compound & system & functional & remark & electronic energy change from the isolated reactants to the product complex [kJ/mol] \\
\hline
aqueous cleavage of the Al-O bond of [Al(OH)3-OSi(OH)3]⁻ (a cluster model of a silicate of Al) by H2O2 (keeping its O-O bond) & 3 further explicit waters, etchant at 1 mol/L, a path on which the metal first binds the new group & ωB97M-V/SMD//B3LYP-D4 & this method missed its lab check; includes the metal's uptake of water; the metal may hold too few waters; forms with a further bridge, which can be much lower, were left out & -35.9 \\